{"compound": "Sn(NMe2)4 adsorbed on α-cristobalite SiO2(101) with 4.9 single silanols per nm²", "system": "coverage 0.61 per nm², intact", "method": "rev-vdW-DF2//r2SCAN+rVV10", "remark": "the same calculation in r2SCAN+rVV10 missed its lab check", "adsorption energy (negative if bound) [eV]": -1.24}